Calculated properties

| Crystal | Space group | Theory | Mean Bader effective charge QB of Ra [e] | Mean Bader effective charge QB of Cd [e] | Mean Bader effective charge QB of Np [e] | Mean Bader effective charge QB of O [e] |
|---|---|---|---|---|---|---|
| cubic Ra2CdNpO6 | Fm-3m | r2SCAN+U | 1.64 | 1.33 | 2.74 | -1.23 |